{"compound": "HfO2", "space_group": "Pca21", "system": "Si on Hf's site next to Ti on Hf's site, charge -3, spin 3/2, about C1 symmetry, nucleus: O with 1 Si at 1.67 Å, 1 Hf at 2.11 Å and 1 Ti at 2.20 Å, 2.2 Å from the atom with the most spin", "method": "r²SCAN on HSE06 geometries", "remark": "a state with opposed spins is lower; the ground state is unsure; the electron may be partly the host's own; the sign means little, as η is near 1", "oxygen-17 quadrupole coupling constant (QCC) [MHz]": -2.79}
{"compound": "monoclinic ZrO2", "space_group": "#14", "system": "S_O, charge +1, spin 1/2, on the O site with 3 Zr at a mean 2.09 Å, about C1 symmetry, nucleus: O with 3 Zr at 2.07 to 2.25 Å and 1 S at 2.34 Å, 2.34 Å from the atom with the most spin", "method": "r²SCAN on HSE06 geometries", "remark": "this charge is never the stable one", "oxygen-17 quadrupole coupling constant (QCC) [MHz]": -3.20, "N↑ − N↓ in the atom's Voronoi cell [electrons]": 0.269}
{"compound": "low quartz (SiO2)", "system": "Bi_Si, charge 0, spin 1/2, about C1 symmetry, nucleus: O with 1 Si at 1.62 Å and 1 Bi at 2.11 Å, with the most spin", "method": "r²SCAN on HSE06 geometries", "remark": "the sign means little, as η is near 1", "oxygen-17 quadrupole coupling constant (QCC) [MHz]": -5.37}
{"compound": "rutile TiO2", "system": "Os_Ti, charge -1, spin 1/2, about C2h symmetry, nucleus: O with 3 Ti at 1.92 to 2.03 Å, 4.09 Å from the atom with the most spin, mean of 4 alike", "method": "HSE", "remark": "the sign means little, as η is near 1", "oxygen-17 quadrupole coupling constant (QCC) [MHz]": 1.69, "quadrupolar asymmetry parameter η_Q": 0.95}
{"compound": "HfZrO4", "space_group": "#7", "system": "Sr_Hf–Ta_Hf complex, polar orthorhombic phase, Hf and Zr in alternate (001) planes, charge 0, spin 1/2, about C1 symmetry, nucleus: O with 1 O at 2.08 Å, 2 Zr at 2.20 to 2.33 Å and 2 Hf at 2.21 to 2.24 Å, 2.08 Å from the atom with the most spin", "method": "r²SCAN on HSE06 geometries", "remark": "this charge is never the stable one", "oxygen-17 quadrupole coupling constant (QCC) [MHz]": -5.29, "N↑ − N↓ in the atom's Voronoi cell [electrons]": 0.355}